First-principles data

Formula & Space group & System & Theory & Remark & Result \\
\hline
InAl$_{2}$BN$_{4}$ & P-42m & (001) plane strained biaxially by +2% & DFT (PBEsol) & - & energy relative to the unstrained cell 7.630 meV/atom; mean in-plane stress, positive in tension 6.000 GPa \\
ordered In$_{0.25}$Ga$_{0.25}$Al$_{0.5}$N & P$\bar{4}$2m, #111 & +0.8% biaxial strain in the (110) plane & MN15 & - & calculated smallest direct gap 4.693 eV \\
Mg$_{2}$PdO$_{4}$ & Cmmm & - & DFT (PBEsol) & - & transverse speed of sound in a polycrystal 3.922 km/s; elastic Debye temperature 585.7 K \\
ordered Rb$_{0.25}$K$_{0.5}$Na$_{0.25}$Br & P2/m, #10 & on the lattice of RbK2NaI4 & GW (G0W0 from r2SCAN) & - & calculated smallest direct gap 6.718 eV \\
HfPt$_{3}$ & Pm-3m & at the lattice parameters of TiPt$_{3}$ & DFT (PBEsol) & - & electron-phonon coupling constant λ 0.025; electrons' mean free path at 300 K 157.2 nm \\
Sc4ZrRh & P4/mmm & - & TM & - & density of states within about 0.2 eV of the Fermi level 1.284 states/eV per atom \\
Ca$_{2}$Ta$_{2}$O$_{7}$ (calcium pyrotantalate) & C2/m & - & DFT (r2SCAN) & - & calculated band gap 5.1 eV \\
SnGe3Se3Te & Pm & -2.4% biaxial strain in the (001) plane, other dimensions held & rVV10 & without LO-TO splitting & highest zone-center phonon frequency 205 cm⁻¹ \\
Hg6S5Se & R3m & - & r2SCAN+D3(BJ)-ATM & doubtful: it includes the strain energy of another functional's geometry & formation energy -0.3 eV per atom \\
LiPbBr$_{3}$ & P2$_{1}$/m & - & DFT (r2SCAN) & - & density 4.606 g/cm³; mean distance to the nearest neighbour 2.717 Å; lattice constant a 7.155 Å; lattice constant b 4.450 Å; lattice constant c 10.28 Å; β of the conventional cell 90.60 ° \\
WAlSe$_{4}$ & Cmmm & - & optB88-vdW & - & formation energy -0.3 eV per atom \\
ScMnAsO & P4/nmm & - & DFT (r2SCAN) & - & density of states within about 0.2 eV of the Fermi level 0.443 states/eV per atom; spin polarisation near the Fermi level 12.21 %; largest spin moment on one atom 3.651 μB \\
Ba2AgSb & R3m & - & DFT (PBEsol) & - & formation energy -0.5 eV per atom \\
Hf2V2C3N & Pmmm & - & DFT (PBEsol) & - & density of states within about 0.2 eV of the Fermi level 0.396 states/eV per atom; shear modulus (Hill average) 190.4 GPa; Young's modulus (Hill average) 461.8 GPa; Poisson's ratio (Hill average) 0.213; longitudinal speed of sound in a polycrystal 7.225 km/s; transverse speed of sound in a polycrystal 4.364 km/s \\
NaAlAsH & P6$_{3}$mc & -2% uniaxial deformation along [11-20] & G0W0+BSE & - & refractive index at 589 nm with excitons 2.789 \\
Sn$_{2}$S$_{3}$Se & P-1 & (100) plane strained biaxially by -0.8% & CHGNet 0.3.0+D3(BJ) (machine-learned potential) & - & volume 23 Å³ per atom \\
SrPbS$_{2}$ & P4/mmm & - & DFT (r2SCAN) & - & hole mass (harmonic mean over directions) 0.150 m_e \\
Mg$_{4}$ZnCdS$_{6}$ & C2/m & at 5 GPa & DD-RSH-CAM & - & calculated smallest direct gap 3.305 eV \\
Ba2SrRuSe6 & R-3 & - & DFT (PBEsol) & - & elastic constant C44 2.71 GPa; largest spin moment on one atom 1.077 μB \\
Ca$_{2}$Zn$_{3}$La & P4/mmm & - & SevenNet-0 (machine-learned potential) & - & volume 26 Å³ per atom \\
WMo$_{3}$Se$_{4}$Te$_{4}$ & P3m1 & - & HSE06+D3(BJ) & - & calculated smallest direct gap 0.792 eV \\
Mg$_{3}$Mn$_{3}$Se$_{4}$Te$_{2}$ & P3m1 & - & DFT (r2SCAN) & not the ground state; without LO-TO splitting & highest zone-center phonon frequency 308 cm⁻¹ \\
Sr2TiGeO6 & Fm-3m & - & MACE-MPA-0 (machine-learned potential) & - & bulk modulus 168 GPa \\
fluorite-type PtSn$_{2}$ & - & (110) plane strained biaxially by -1.2% & DFT (r2SCAN) & - & density 10.63 g/cm³; mean distance to the nearest neighbour 2.784 Å; shortest distance from Pt to its first shell of neighbours 2.784 Å; longest distance from Pt to its first shell of neighbours 2.815 Å; strain normal to the (110) plane 1.528 % \\
In3GaS4Te2 & Cm & - & DFT-LDA & - & volume 27 Å³ per atom \\
NiAs-type magnesium sulphide & - & - & WC & - & calculated band gap 3.3 eV \\
MgCuP & P-62m & - & PET-OMAD-S (machine-learned potential) & - & elastic constant C44 46.00 GPa; Poisson's ratio (Hill average) 0.257; longitudinal speed of sound in a polycrystal 6.175 km/s; transverse speed of sound in a polycrystal 3.532 km/s; elastic Debye temperature 480.8 K \\
Al2PAs & P3m1 & - & PET-OMAD-S (machine-learned potential) & without LO-TO splitting & highest zone-center phonon frequency 409 cm⁻¹ \\
AlGaSSe$_{2}$ & Cc & - & DFT-LDA & - & formation energy -0.7 eV per atom \\
CuInSn & P4$_{2}$/mmc & - & PET-OMat-S (machine-learned potential) & without LO-TO splitting & highest zone-center phonon frequency 152 cm⁻¹ \\
LaYO$_{3}$ (lanthanum yttrium oxide) & P2$_{1}$/m & - & r2SCAN+rVV10 & - & energy relative to the Pnma structure 108.2 meV/atom \\
GaBr$_{2}$ (gallium(II) bromide) & C2/m & - & rVV10 & - & volume 32 Å³ per atom \\